Compound, Space group, System, Theory, Remark, Result
orthorhombic copper metagermanate, -, "Ag_{Ge} center, 1/8 substitution", r²SCAN+D3(BJ), not the ground state, lattice constant a 8.172 Å; lattice constant b 2.943 Å; lattice constant c 4.833 Å; mean distance from the doped site to its 4 nearest neighbours 2.111 Å; change in volume per atom -0.985 %
Cd7HgS6Se2, #156, -, DFT (r2SCAN), -, lattice constant a 4.210 Å; lattice constant c 27.42 Å